Relaxed structures from a DFT study of Mo substituting for Si at the (101) twin boundary in MnP-type NiSi

They can include metastable forms and reference structures, such as a clean host or a free molecule. Learned potentials proposed many of the starting structures, and made any amorphous part.

A slab (MoNi112Si111), relaxed in r2SCAN with the first 40 atoms held:
224
Lattice="6.6893 7.5588 0 -6.6893 7.5588 0 0 0 38.27" pbc="T T F"
Ni -0.835 4.032 16.086
Ni -0.835 11.591 16.086
Ni 2.51 3.987 16.232
Si -2.513 5.596 16.167
Si 0.843 5.596 16.166
Si 4.176 5.596 16.167
Ni 2.51 11.546 16.232
Si 0.843 13.155 16.166
Ni -5.717 7.916 16.297
Ni -2.641 7.917 16.297
Ni 0.972 7.916 16.297
Ni 4.048 7.916 16.297
Ni -2.233 2.606 17.647
Ni 0.563 2.605 17.648
Ni -2.233 10.165 17.647
Ni 0.563 10.163 17.648
Si -0.835 8.24 17.679
Si 5.854 8.24 17.679
Si -4.179 8.942 17.774
Si 2.51 8.942 17.774
Si -4.178 5.164 18.203
Si 2.511 5.164 18.203
Si -0.835 4.461 18.295
Ni -2.232 6.383 18.331
Ni 0.562 6.382 18.329
Ni 4.457 6.383 18.331
Si -0.835 12.02 18.295
Ni 0.562 13.941 18.329
Ni -2.638 4.144 19.686
Ni 0.971 4.143 19.681
Ni -2.638 11.704 19.686
Ni 0.971 11.702 19.681
Si 0.845 1.825 19.814
Ni -4.18 7.777 19.752
Ni 2.509 7.777 19.752
Si -2.514 9.383 19.81
Si 0.845 9.383 19.814
Si 4.175 9.383 19.81
Ni -0.833 7.823 19.89
Ni 5.856 7.823 19.89
Ni -0.835 3.484 6.493
Ni 2.509 3.481 6.497
Si -4.18 5.721 6.548
Si 2.511 5.722 6.549
Ni -5.849 7.28 6.548
Ni -2.512 7.28 6.549
Ni 0.842 7.28 6.548
Ni 4.18 7.28 6.549
Ni -0.835 11.041 6.493
Ni 2.509 11.039 6.497
Si -0.835 5.726 6.551
Si -0.835 13.283 6.551
Si -0.835 1.274 7.085
Si -4.181 8.833 7.094
Si -0.836 8.832 7.086
Si 2.51 8.833 7.094
Si -2.506 3.148 7.88
Si 0.835 3.148 7.88
Si -2.506 10.707 7.88
Si 0.836 10.706 7.88
Si -2.506 6.268 8.539
Si 0.837 6.269 8.538
Si 4.184 6.268 8.539
Si 0.837 13.827 8.539
Ni -0.835 4.717 8.748
Ni 2.51 4.717 8.748
Ni -0.834 12.275 8.749
Ni 2.509 12.276 8.748
Ni 0.831 0.975 8.788
Ni -2.503 8.534 8.788
Ni 0.832 8.534 8.788
Ni 4.188 8.534 8.788
Ni -4.18 6.922 10.15
Ni 2.51 6.922 10.15
Ni -2.508 3.211 10.178
Ni 0.836 3.212 10.178
Ni -0.835 6.92 10.156
Ni 5.854 6.92 10.156
Ni -2.508 10.77 10.178
Ni 0.836 10.77 10.178
Si -0.837 1.619 10.32
Si -4.181 9.184 10.303
Si -0.837 9.178 10.319
Si 2.509 9.184 10.303
Si -0.834 4.714 10.988
Si 2.511 4.72 10.983
Si -0.834 12.273 10.988
Si 2.511 12.279 10.983
Si -5.854 6.638 11.705
Si -2.505 6.639 11.704
Si 0.836 6.638 11.704
Si 4.184 6.638 11.705
Si 0.837 2.176 12.283
Si -2.505 9.734 12.283
Si 0.837 9.735 12.283
Si 4.184 9.735 12.283
Ni -4.179 8.158 12.445
Ni 2.51 8.158 12.445
Ni -0.833 8.156 12.487
Ni 5.856 8.156 12.487
Ni -2.512 4.431 12.55
Ni 0.845 4.432 12.551
Ni -2.512 11.99 12.551
Ni 0.845 11.99 12.551
Ni -0.836 2.787 13.849
Ni -0.835 10.346 13.848
Ni -4.181 10.383 13.854
Ni 2.509 10.383 13.854
Ni -5.858 6.643 13.975
Ni -2.504 6.643 13.975
Ni 0.832 6.644 13.975
Ni 4.186 6.643 13.975
Si -0.836 5.077 14.112
Si -0.835 12.636 14.112
Si -4.179 5.075 14.173
Si 2.51 5.075 14.173
Si -4.179 8.181 14.673
Si 2.51 8.181 14.673
Si -0.835 8.146 14.797
Si 5.854 8.146 14.798
Si 0.835 2.522 15.406
Si -2.506 10.081 15.405
Si 0.835 10.081 15.406
Si 4.183 10.081 15.405
Si -2.504 6.31 20.572
Si 0.833 6.307 20.57
Si 4.185 6.309 20.574
Si 0.834 13.866 20.57
Si -0.835 4.372 21.18
Si -0.834 11.932 21.181
Si 2.509 4.409 21.305
Si 2.51 11.968 21.304
Si -4.179 8.864 21.806
Si 2.515 8.862 21.81
Si -0.841 1.306 21.868
Si -0.835 8.866 21.865
Ni -2.504 2.867 22.018
Ni 0.831 2.871 22
Ni -2.503 10.43 22.009
Ni 0.833 10.429 22.001
Ni -4.182 6.614 22.119
Ni -0.834 6.578 22.125
Ni 2.507 6.611 22.126
Ni -0.832 14.134 22.131
Ni -5.85 8.217 23.428
Ni -2.512 8.212 23.433
Ni 0.851 8.218 23.428
Ni -0.833 4.368 23.488
Ni 2.509 4.382 23.536
Ni 4.177 8.222 23.451
Ni -0.83 11.939 23.495
Ni 2.51 11.926 23.531
Si -2.505 5.947 23.668
Si 0.829 5.963 23.693
Si 4.185 5.956 23.676
Si 0.845 13.522 23.695
Si -2.505 2.866 24.299
Si 0.838 2.856 24.261
Si -2.505 10.424 24.279
Si 0.833 10.414 24.262
Si -0.821 0.93 25.018
Si -4.183 8.505 24.986
Si -0.83 8.498 24.981
Si 2.499 8.494 25.024
Si -0.825 5.386 25.638
Si -0.82 12.972 25.647
Si -4.193 5.392 25.653
Si 2.493 5.421 25.659
Ni 2.493 3.156 25.83
Ni -5.832 6.99 25.821
Ni -2.508 6.975 25.779
Ni 0.813 6.99 25.82
Ni 4.183 6.995 25.764
Ni -0.819 10.712 25.825
Ni -0.799 3.137 25.852
Ni 2.473 10.697 25.858
Ni 4.184 4.731 27.173
Ni -2.504 4.771 27.183
Ni 0.858 4.761 27.245
Ni -4.198 8.473 27.241
Ni -0.815 8.473 27.24
Ni 0.816 12.319 27.246
Ni -0.815 0.964 27.287
Ni 2.494 8.525 27.288
Si 4.185 10.05 27.349
Si -2.507 10.047 27.381
Si 0.839 2.515 27.502
Si 0.836 10.073 27.503
Si 4.183 6.935 27.991
Si -2.508 6.952 28.009
Si -5.77 6.978 28.144
Si 0.756 6.981 28.143
Si 2.569 5.029 28.822
Si -4.246 5.052 28.829
Si -0.768 5.055 28.824
Si -0.893 12.588 28.822
Ni -2.506 3.615 29.329
Si -4.124 9.473 29.299
Si -0.892 9.473 29.298
Ni 2.562 7.249 29.466
Ni 5.803 7.248 29.468
Ni -2.508 11.026 29.543
Si -0.828 1.955 29.579
Ni 0.951 3.485 29.606
Si 2.5 9.514 29.585
Ni 0.723 11.044 29.607
Ni -3.852 7.189 29.814
Ni -1.166 7.191 29.814
Ni 2.308 5.336 31.009
Si -2.51 5.534 31.019
Ni -0.635 12.894 31.01
Ni -0.381 5.01 31.09
Si 4.182 6.802 31.134
Si -5.789 6.975 31.069
Si 0.772 6.974 31.066
Ni 2.05 12.57 31.096
Si -2.508 8.98 31.157
Ni -4.888 9.039 31.32
Ni -0.126 9.039 31.318
Mo -2.512 2.998 31.488
Ni 2.481 8.367 31.61
Ni 5.88 8.371 31.607
Si 0.085 2.911 31.781
Si 1.586 10.469 31.784

A slab (MoNi112Si111), relaxed in r2SCAN with the first 40 atoms held:
224
Lattice="6.6893 7.5588 0 -6.6893 7.5588 0 0 0 38.27" pbc="T T F"
Ni -0.835 4.032 16.086
Ni -0.835 11.591 16.086
Ni 2.51 3.987 16.232
Si -2.513 5.596 16.167
Si 0.843 5.596 16.166
Si 4.176 5.596 16.167
Ni 2.51 11.546 16.232
Si 0.843 13.155 16.166
Ni -5.717 7.916 16.297
Ni -2.641 7.917 16.297
Ni 0.972 7.916 16.297
Ni 4.048 7.916 16.297
Ni -2.233 2.606 17.647
Ni 0.563 2.605 17.648
Ni -2.233 10.165 17.647
Ni 0.563 10.163 17.648
Si -0.835 8.24 17.679
Si 5.854 8.24 17.679
Si -4.179 8.942 17.774
Si 2.51 8.942 17.774
Si -4.178 5.164 18.203
Si 2.511 5.164 18.203
Si -0.835 4.461 18.295
Ni -2.232 6.383 18.331
Ni 0.562 6.382 18.329
Ni 4.457 6.383 18.331
Si -0.835 12.02 18.295
Ni 0.562 13.941 18.329
Ni -2.638 4.144 19.686
Ni 0.971 4.143 19.681
Ni -2.638 11.704 19.686
Ni 0.971 11.702 19.681
Si 0.845 1.825 19.814
Ni -4.18 7.777 19.752
Ni 2.509 7.777 19.752
Si -2.514 9.383 19.81
Si 0.845 9.383 19.814
Si 4.175 9.383 19.81
Ni -0.833 7.823 19.89
Ni 5.856 7.823 19.89
Ni -0.835 3.483 6.493
Ni 2.509 3.481 6.496
Si -4.181 5.721 6.548
Si 2.511 5.721 6.548
Ni -5.85 7.279 6.548
Ni -2.512 7.28 6.549
Ni 0.842 7.28 6.548
Ni 4.18 7.28 6.549
Ni -0.836 11.04 6.493
Ni 2.509 11.039 6.496
Si -0.835 5.726 6.551
Si -0.835 13.282 6.55
Si -0.835 1.274 7.085
Si -4.182 8.833 7.094
Si -0.836 8.831 7.086
Si 2.51 8.832 7.095
Si -2.506 3.148 7.88
Si 0.835 3.148 7.88
Si -2.506 10.707 7.88
Si 0.835 10.706 7.88
Si -2.507 6.268 8.539
Si 0.837 6.268 8.538
Si 4.184 6.268 8.539
Si 0.836 13.827 8.539
Ni -0.835 4.717 8.748
Ni 2.51 4.717 8.748
Ni -0.835 12.275 8.749
Ni 2.509 12.276 8.748
Ni 0.831 0.975 8.788
Ni -2.503 8.533 8.788
Ni 0.832 8.533 8.788
Ni 4.188 8.534 8.788
Ni -4.18 6.922 10.15
Ni 2.51 6.922 10.15
Ni -2.508 3.211 10.178
Ni 0.836 3.211 10.178
Ni -0.835 6.92 10.156
Ni 5.854 6.92 10.156
Ni -2.508 10.77 10.178
Ni 0.836 10.77 10.178
Si -0.837 1.619 10.32
Si -4.181 9.183 10.303
Si -0.837 9.178 10.319
Si 2.509 9.183 10.303
Si -0.834 4.714 10.988
Si 2.511 4.719 10.983
Si -0.834 12.272 10.988
Si 2.511 12.278 10.983
Si -5.854 6.638 11.705
Si -2.505 6.638 11.704
Si 0.836 6.638 11.704
Si 4.184 6.638 11.705
Si 0.837 2.176 12.283
Si -2.505 9.734 12.283
Si 0.837 9.735 12.283
Si 4.184 9.734 12.283
Ni -4.179 8.158 12.445
Ni 2.51 8.158 12.445
Ni -0.834 8.156 12.487
Ni 5.856 8.156 12.488
Ni -2.512 4.431 12.551
Ni 0.845 4.431 12.551
Ni -2.512 11.989 12.55
Ni 0.845 11.99 12.551
Ni -0.836 2.787 13.848
Ni -0.836 10.346 13.848
Ni -4.18 10.383 13.854
Ni 2.509 10.383 13.854
Ni -5.858 6.643 13.975
Ni -2.504 6.643 13.975
Ni 0.832 6.643 13.975
Ni 4.186 6.643 13.975
Si -0.836 5.077 14.112
Si -0.836 12.636 14.112
Si -4.18 5.075 14.173
Si 2.51 5.074 14.173
Si -4.18 8.181 14.673
Si 2.51 8.181 14.673
Si -0.835 8.145 14.798
Si 5.854 8.146 14.798
Si 0.835 2.522 15.406
Si -2.506 10.081 15.405
Si 0.834 10.081 15.406
Si 4.183 10.081 15.405
Si -2.504 6.309 20.574
Si 0.834 6.307 20.57
Si 4.185 6.311 20.572
Si 0.833 13.866 20.57
Si -0.833 4.373 21.181
Si -0.835 11.931 21.18
Si 2.51 4.409 21.304
Si 2.508 11.967 21.305
Si -4.175 8.862 21.81
Si 2.51 8.865 21.807
Si -0.835 1.307 21.865
Si -0.84 8.864 21.867
Ni -2.503 2.872 22.01
Ni 0.834 2.87 22.002
Ni -2.504 10.427 22.017
Ni 0.83 10.429 22.001
Ni -4.183 6.61 22.125
Ni -0.832 6.575 22.131
Ni 2.508 6.615 22.119
Ni -0.835 14.137 22.125
Ni -5.84 8.218 23.429
Ni -2.512 8.22 23.449
Ni 0.84 8.218 23.428
Ni 4.177 8.214 23.435
Ni -0.828 4.379 23.495
Ni 2.511 4.368 23.532
Ni -0.834 11.927 23.488
Ni 2.506 11.939 23.535
Si 4.184 5.949 23.67
Si -2.504 5.952 23.67
Si 0.847 5.963 23.695
Si 0.827 13.522 23.694
Si -2.506 2.866 24.28
Si 0.834 2.855 24.264
Si -2.505 10.423 24.296
Si 0.836 10.415 24.262
Si -0.83 0.939 24.985
Si -4.19 8.494 25.021
Si -0.822 8.489 25.016
Si 2.506 8.505 24.989
Si -0.816 5.411 25.645
Si -0.828 12.947 25.637
Si -4.2 5.418 25.658
Si 2.5 5.395 25.652
Ni -0.818 3.152 25.826
Ni -5.876 6.99 25.822
Ni -2.507 6.99 25.753
Ni 0.856 6.99 25.823
Ni 4.182 6.979 25.784
Ni 2.49 10.714 25.831
Ni 2.478 3.139 25.859
Ni -0.804 10.696 25.853
Ni -2.505 4.72 27.163
Ni 0.827 4.759 27.247
Ni 4.185 4.779 27.19
Ni 2.489 8.476 27.247
Ni 5.875 8.476 27.247
Ni 0.847 12.319 27.246
Ni -4.187 8.521 27.285
Ni -0.824 8.519 27.284
Si 4.182 10.044 27.385
Si -2.505 10.057 27.361
Si 0.844 2.511 27.497
Si 0.831 10.071 27.497
Si -2.507 6.914 27.971
Si 4.182 6.962 28.018
Si -5.923 6.984 28.145
Si 0.908 6.982 28.146
Si -4.129 5.016 28.808
Si -0.885 5.016 28.807
Si 2.447 5.071 28.834
Si -0.771 12.632 28.832
Si -0.882 1.929 29.303
Si 2.554 9.488 29.303
Ni -2.506 11.189 29.34
Ni -4.107 7.238 29.462
Ni -0.908 7.237 29.464
Ni -2.508 3.471 29.556
Ni 0.751 3.479 29.603
Si -4.171 9.506 29.581
Si -0.845 9.505 29.577
Ni 0.922 11.038 29.603
Ni 2.822 7.211 29.815
Ni 5.538 7.213 29.816
Ni -4.416 5.287 30.994
Ni -0.601 5.284 30.994
Si 4.179 5.575 31.022
Ni 2.047 5.035 31.096
Si -2.508 6.622 31.108
Si -5.865 7.004 31.052
Si 0.847 7.002 31.055
Ni -0.377 12.594 31.092
Si 4.18 8.994 31.158
Ni -0.097 1.488 31.317
Ni 1.766 9.047 31.315
Mo -2.511 10.595 31.507
Ni -4.022 8.368 31.61
Ni -0.995 8.372 31.608
Si 1.609 2.912 31.774
Si 0.06 10.473 31.773

A slab (MoNi112Si111), relaxed in r2SCAN with the first 40 atoms held:
224
Lattice="6.6893 7.5588 0 -6.6893 7.5588 0 0 0 38.27" pbc="T T F"
Ni -0.835 4.032 16.086
Ni -0.835 11.591 16.086
Ni 2.51 3.987 16.232
Si -2.513 5.596 16.167
Si 0.843 5.596 16.166
Si 4.176 5.596 16.167
Ni 2.51 11.546 16.232
Si 0.843 13.155 16.166
Ni -5.717 7.916 16.297
Ni -2.641 7.917 16.297
Ni 0.972 7.916 16.297
Ni 4.048 7.916 16.297
Ni -2.233 2.606 17.647
Ni 0.563 2.605 17.648
Ni -2.233 10.165 17.647
Ni 0.563 10.163 17.648
Si -0.835 8.24 17.679
Si 5.854 8.24 17.679
Si -4.179 8.942 17.774
Si 2.51 8.942 17.774
Si -4.178 5.164 18.203
Si 2.511 5.164 18.203
Si -0.835 4.461 18.295
Ni -2.232 6.383 18.331
Ni 0.562 6.382 18.329
Ni 4.457 6.383 18.331
Si -0.835 12.02 18.295
Ni 0.562 13.941 18.329
Ni -2.638 4.144 19.686
Ni 0.971 4.143 19.681
Ni -2.638 11.704 19.686
Ni 0.971 11.702 19.681
Si 0.845 1.825 19.814
Ni -4.18 7.777 19.752
Ni 2.509 7.777 19.752
Si -2.514 9.383 19.81
Si 0.845 9.383 19.814
Si 4.175 9.383 19.81
Ni -0.833 7.823 19.89
Ni 5.856 7.823 19.89
Ni -0.965 3.338 6.45
Si -3.974 5.582 6.491
Si -1.046 5.583 6.491
Si 2.18 5.957 6.526
Ni 4.182 7.239 6.538
Ni -5.418 7.339 6.528
Ni 0.403 7.34 6.524
Ni 2.632 10.896 6.455
Si -0.505 13.515 6.527
Ni 2.6 3.735 6.579
Ni -2.512 7.316 6.557
Ni -0.924 11.293 6.574
Si -0.735 1.105 7.044
Si 2.404 8.66 7.047
Si -3.993 9.048 6.986
Si -1.025 9.046 6.981
Si 0.792 3.125 7.767
Si 0.876 10.684 7.773
Si -2.508 3.008 7.941
Si -2.504 10.78 7.989
Mo 4.178 5.826 8.336
Si 0.635 6.388 8.527
Si 1.029 13.945 8.531
Si -2.508 6.262 8.562
Ni -0.826 4.661 8.74
Ni 2.497 12.221 8.74
Ni 2.094 4.759 8.761
Ni 4.182 8.368 8.772
Ni -5.742 8.601 8.753
Ni -2.503 8.599 8.838
Ni 0.715 8.602 8.755
Ni -0.431 12.314 8.766
Ni 2.419 6.898 10.115
Ni 5.939 6.895 10.123
Ni -2.509 3.153 10.176
Ni 0.761 3.168 10.181
Ni -4.113 6.955 10.175
Ni -0.904 6.953 10.183
Ni 0.907 10.727 10.186
Ni -2.506 10.876 10.219
Si -0.84 1.558 10.281
Si 2.51 9.123 10.268
Si -4.17 9.24 10.345
Si -0.848 9.232 10.365
Si -4.16 4.718 10.983
Si -0.856 4.712 10.988
Si 2.456 4.731 10.97
Si -0.78 12.287 10.981
Si 4.183 6.641 11.578
Si -5.816 6.644 11.719
Si 0.796 6.645 11.719
Si -2.508 6.62 11.763
Si 0.812 2.167 12.281
Si 0.86 9.722 12.285
Si 4.184 9.706 12.286
Si -2.507 9.772 12.31
Ni 2.515 8.131 12.434
Ni 5.852 8.132 12.476
Ni -4.167 8.181 12.459
Ni -0.85 8.176 12.502
Ni -2.514 12.024 12.521
Ni -2.513 4.412 12.563
Ni 0.821 4.427 12.555
Ni 0.868 11.984 12.558
Ni -0.844 2.777 13.848
Ni 2.495 2.833 13.857
Ni 4.185 6.633 13.923
Ni -0.823 10.354 13.853
Ni 2.517 10.371 13.855
Ni -5.854 6.647 13.984
Ni -2.506 6.649 14.004
Ni 0.825 6.648 13.982
Si -0.838 5.075 14.117
Si -0.837 12.64 14.104
Si -4.181 5.07 14.18
Si 2.509 5.082 14.164
Si -4.181 8.192 14.683
Si 2.518 8.167 14.665
Si 5.844 8.136 14.788
Si -0.835 8.153 14.81
Si 0.826 2.52 15.406
Si -2.506 10.088 15.402
Si 0.843 10.08 15.407
Si 4.183 10.074 15.409
Si -2.505 6.311 20.572
Si 0.833 6.307 20.57
Si 4.184 6.311 20.572
Si 0.834 13.866 20.57
Si -0.834 4.372 21.178
Si -0.833 11.931 21.178
Si 2.508 4.409 21.302
Si 2.508 11.967 21.302
Si -4.18 8.863 21.81
Si 2.51 8.863 21.81
Si -0.835 1.306 21.867
Si -0.836 8.865 21.867
Ni -2.504 2.869 22.01
Ni 0.832 2.871 22.004
Ni -2.504 10.428 22.009
Ni 0.832 10.43 22.004
Ni -4.183 6.613 22.123
Ni -0.834 6.577 22.128
Ni 2.506 6.613 22.123
Ni -0.834 14.136 22.128
Ni -5.846 8.219 23.443
Ni -2.513 8.217 23.438
Ni 0.843 8.219 23.443
Ni 4.177 8.217 23.438
Ni -0.828 4.377 23.489
Ni 2.505 4.378 23.531
Ni -0.828 11.936 23.489
Ni 2.505 11.937 23.531
Si -2.505 5.951 23.669
Si 0.837 5.967 23.692
Si 4.184 5.951 23.668
Si 0.837 13.525 23.692
Si -2.506 2.861 24.275
Si 0.835 2.862 24.273
Si -2.506 10.42 24.275
Si 0.834 10.421 24.273
Si -0.828 0.94 25.005
Si -4.186 8.504 25.01
Si -0.828 8.498 25.005
Si 2.504 8.504 25.01
Si -4.188 5.415 25.646
Si -0.829 5.406 25.632
Si 2.501 5.414 25.645
Si -0.829 12.965 25.632
Ni -0.837 3.152 25.837
Ni 2.509 3.155 25.843
Ni -5.855 6.989 25.838
Ni -2.508 6.995 25.758
Ni 0.834 6.989 25.838
Ni 4.182 6.995 25.757
Ni -0.837 10.71 25.838
Ni 2.509 10.714 25.843
Ni -2.505 4.742 27.177
Ni 4.184 4.741 27.177
Ni 0.837 4.795 27.214
Ni 0.837 12.354 27.214
Ni -4.193 8.474 27.276
Ni -0.821 8.474 27.275
Ni 2.496 8.473 27.276
Ni 5.869 8.473 27.275
Si 0.837 2.509 27.406
Si -2.508 10.057 27.443
Si 0.837 10.068 27.406
Si 4.182 10.057 27.442
Si -2.506 6.925 27.981
Si 4.183 6.925 27.98
Si -5.852 6.982 28.199
Si 0.837 6.982 28.199
Si -4.161 5.04 28.79
Si -0.853 5.039 28.791
Si 2.528 5.039 28.789
Si -0.852 12.598 28.791
Si -0.848 1.984 29.34
Si -4.171 9.541 29.347
Si -0.847 9.543 29.341
Si 2.519 9.541 29.346
Ni 0.837 3.505 29.45
Ni 0.838 11.064 29.45
Ni -2.509 3.544 29.617
Ni -2.509 11.103 29.617
Ni -3.93 7.233 29.693
Ni -1.085 7.234 29.693
Ni 2.76 7.233 29.692
Ni 5.604 7.234 29.693
Ni -0.412 5.072 30.995
Ni 2.09 5.074 30.993
Si -2.506 5.747 30.986
Si 4.183 5.748 30.986
Ni -0.413 12.631 30.995
Ni 2.089 12.632 30.994
Si -5.853 7.02 31.05
Si 0.838 7.02 31.05
Si -2.504 8.93 31.165
Si 4.185 8.928 31.164
Ni -0.339 1.408 31.415
Ni -4.668 8.958 31.426
Ni -0.339 8.965 31.416
Ni 2.021 8.959 31.424
Si 0.846 3.303 31.797
Si 0.844 10.862 31.797

A slab (MoNi112Si111), relaxed in r2SCAN with the first 40 atoms held:
224
Lattice="6.6893 7.5588 0 -6.6893 7.5588 0 0 0 38.27" pbc="T T F"
Ni -0.835 4.032 16.086
Ni -0.835 11.591 16.086
Ni 2.51 3.987 16.232
Si -2.513 5.596 16.167
Si 0.843 5.596 16.166
Si 4.176 5.596 16.167
Ni 2.51 11.546 16.232
Si 0.843 13.155 16.166
Ni -5.717 7.916 16.297
Ni -2.641 7.917 16.297
Ni 0.972 7.916 16.297
Ni 4.048 7.916 16.297
Ni -2.233 2.606 17.647
Ni 0.563 2.605 17.648
Ni -2.233 10.165 17.647
Ni 0.563 10.163 17.648
Si -0.835 8.24 17.679
Si 5.854 8.24 17.679
Si -4.179 8.942 17.774
Si 2.51 8.942 17.774
Si -4.178 5.164 18.203
Si 2.511 5.164 18.203
Si -0.835 4.461 18.295
Ni -2.232 6.383 18.331
Ni 0.562 6.382 18.329
Ni 4.457 6.383 18.331
Si -0.835 12.02 18.295
Ni 0.562 13.941 18.329
Ni -2.638 4.144 19.686
Ni 0.971 4.143 19.681
Ni -2.638 11.704 19.686
Ni 0.971 11.702 19.681
Si 0.845 1.825 19.814
Ni -4.18 7.777 19.752
Ni 2.509 7.777 19.752
Si -2.514 9.383 19.81
Si 0.845 9.383 19.814
Si 4.175 9.383 19.81
Ni -0.833 7.823 19.89
Ni 5.856 7.823 19.89
Ni -1.226 3.263 6.257
Ni -3.794 10.822 6.265
Si -0.581 5.406 6.502
Si 2.25 5.406 6.498
Ni -0.776 11.135 6.501
Ni 2.446 11.132 6.505
Si -4.098 5.848 6.556
Ni -2.142 7.139 6.586
Ni 3.809 7.139 6.588
Ni 0.836 7.198 6.59
Ni -5.851 7.435 6.553
Si -0.921 13.409 6.557
Si -0.703 8.901 6.969
Si 2.372 8.899 6.982
Si -3.967 8.685 7.083
Si 5.641 8.685 7.074
Mo 0.834 3.214 7.403
Si -2.621 3.118 7.922
Si -2.393 10.677 7.924
Si 0.833 10.732 7.939
Si 0.836 13.906 8.501
Si 0.835 6.053 8.567
Si -2.468 6.237 8.59
Si 4.143 6.238 8.592
Ni 0.832 1.064 8.731
Ni -0.923 4.611 8.789
Ni 2.595 4.611 8.786
Ni -4.217 4.774 8.759
Ni -2.35 8.498 8.778
Ni 0.823 8.472 8.78
Ni 4.037 8.499 8.778
Ni -0.8 12.332 8.761
Ni 0.836 3.208 10.103
Ni -4.176 6.954 10.134
Ni 5.85 6.951 10.141
Si -0.87 1.656 10.214
Ni -2.589 3.193 10.193
Ni -0.797 6.874 10.179
Ni 2.465 6.877 10.171
Si -4.148 9.218 10.2
Ni -2.431 10.751 10.195
Ni 0.834 10.782 10.212
Si 2.442 9.147 10.339
Si -0.775 9.142 10.361
Si -0.858 4.674 11.007
Si 2.53 4.68 11.002
Si -4.198 4.756 10.996
Si -0.817 12.309 11.001
Si -2.504 6.643 11.701
Si 0.834 6.602 11.736
Si 4.18 6.641 11.698
Si -5.855 6.666 11.701
Si 0.833 2.176 12.225
Si -2.493 9.726 12.282
Si 0.838 9.742 12.321
Si 4.17 9.726 12.279
Ni -4.18 8.18 12.421
Ni 0.842 4.407 12.547
Ni -0.826 8.136 12.506
Ni 2.503 8.136 12.46
Ni 5.851 8.174 12.462
Ni -2.534 4.429 12.557
Ni -2.493 11.987 12.556
Ni 0.844 12.011 12.566
Ni -0.835 2.785 13.835
Ni -4.184 10.38 13.841
Ni -0.84 10.349 13.858
Ni 2.512 10.386 13.865
Ni -2.502 6.645 13.976
Ni 0.831 6.633 13.987
Ni 4.182 6.644 13.974
Ni -5.86 6.651 13.976
Si -0.841 5.071 14.109
Si -0.837 12.644 14.121
Si -4.182 5.082 14.182
Si 2.512 5.068 14.171
Si -4.18 8.183 14.66
Si 2.509 8.182 14.681
Si -0.835 8.145 14.808
Si 5.854 8.148 14.781
Si 0.833 2.521 15.4
Si -2.512 10.081 15.404
Si 0.834 10.08 15.407
Si 4.189 10.081 15.404
Si -2.505 6.311 20.572
Si 0.833 6.307 20.57
Si 4.184 6.311 20.572
Si 0.833 13.866 20.57
Si -0.834 4.372 21.179
Si -0.833 11.931 21.178
Si 2.508 4.409 21.303
Si 2.508 11.967 21.302
Si -4.18 8.863 21.809
Si 2.509 8.863 21.81
Si -0.835 1.306 21.868
Si -0.835 8.865 21.868
Ni -2.504 2.87 22.01
Ni 0.832 2.871 22.005
Ni -2.504 10.429 22.01
Ni 0.832 10.43 22.005
Ni -4.183 6.613 22.123
Ni -0.834 6.578 22.129
Ni 2.506 6.613 22.123
Ni -0.834 14.136 22.129
Ni -5.845 8.219 23.444
Ni -2.513 8.217 23.439
Ni 0.844 8.219 23.444
Ni 4.177 8.217 23.439
Ni -0.828 4.378 23.49
Ni 2.505 4.379 23.532
Ni -0.828 11.937 23.49
Ni 2.505 11.937 23.532
Si -2.505 5.951 23.669
Si 0.837 5.967 23.692
Si 4.184 5.951 23.669
Si 0.837 13.526 23.692
Si -2.506 2.861 24.275
Si 0.835 2.862 24.274
Si -2.506 10.42 24.275
Si 0.835 10.421 24.274
Si -0.828 0.94 25.005
Si -4.185 8.505 25.011
Si -0.828 8.499 25.006
Si 2.504 8.505 25.011
Si -4.188 5.415 25.646
Si -0.829 5.407 25.632
Si 2.501 5.415 25.646
Si -0.829 12.966 25.633
Ni -0.837 3.152 25.838
Ni 2.509 3.156 25.844
Ni -5.855 6.989 25.839
Ni -2.508 6.996 25.759
Ni 0.834 6.99 25.839
Ni 4.182 6.996 25.758
Ni -0.837 10.711 25.838
Ni 2.509 10.714 25.844
Ni -2.505 4.742 27.178
Ni 4.184 4.742 27.178
Ni 0.837 4.796 27.214
Ni 0.837 12.355 27.215
Ni -4.193 8.474 27.277
Ni -0.821 8.474 27.276
Ni 2.496 8.474 27.277
Ni 5.869 8.474 27.276
Si 0.837 2.51 27.406
Si -2.508 10.058 27.444
Si 0.837 10.068 27.406
Si 4.182 10.058 27.444
Si -2.506 6.925 27.982
Si 4.183 6.925 27.982
Si -5.852 6.982 28.2
Si 0.837 6.982 28.2
Si -4.161 5.04 28.791
Si -0.852 5.04 28.792
Si 2.528 5.04 28.79
Si -0.852 12.598 28.792
Si -0.847 1.984 29.341
Si -4.171 9.541 29.349
Si -0.847 9.543 29.342
Si 2.519 9.541 29.347
Ni 0.837 3.506 29.45
Ni 0.838 11.065 29.45
Ni -2.508 3.545 29.618
Ni -2.509 11.104 29.618
Ni -3.93 7.233 29.694
Ni -1.085 7.235 29.694
Ni 2.76 7.233 29.693
Ni 5.605 7.234 29.694
Ni -0.412 5.072 30.996
Ni 2.09 5.074 30.994
Si -2.506 5.748 30.987
Si 4.184 5.748 30.987
Ni -0.412 12.631 30.996
Ni 2.09 12.633 30.995
Si -5.852 7.021 31.052
Si 0.838 7.021 31.052
Si -2.504 8.93 31.166
Si 4.186 8.929 31.166
Ni -0.338 1.408 31.416
Ni -4.667 8.958 31.428
Ni -0.338 8.966 31.417
Ni 2.022 8.959 31.426
Si 0.847 3.303 31.797
Si 0.844 10.862 31.798
